Computed values

We ran r²SCAN+rVV10 on monoclinic C2H12ClNNa2O8P2 (P2_1/m, No. 11) and found that its specific heat at constant volume at 298 K is 1.07 J g⁻¹ K⁻¹.

We ran r²SCAN on monoclinic ordered Ba0.2Sr0.8O (C2/m, No. 12) and found that its specific heat at constant volume at 298 K is 0.398 J g⁻¹ K⁻¹.

When RbNdS2 (R-3m) is calculated with r²SCAN+rVV10, the specific heat at constant volume at 298 K is 0.322 J g⁻¹ K⁻¹.

We ran r²SCAN on trigonal La6Al2GeS14 (P3, No. 143) and found that its specific heat at constant volume at 298 K is 0.370 J g⁻¹ K⁻¹.